How well do first-principles methods describe LaTe (Fm-3m)?

### Thermal expansion at 300 K
| source | value | notes |
|---|---|---|
| PET-OMat, quasi-harmonic to first order, on a structure that the potential relaxed and DFT didn't, by a learned potential | 12.6 10⁻⁶/K | calculated |
| expt. | 18 10⁻⁶/K | 293 to 573 K, X-ray |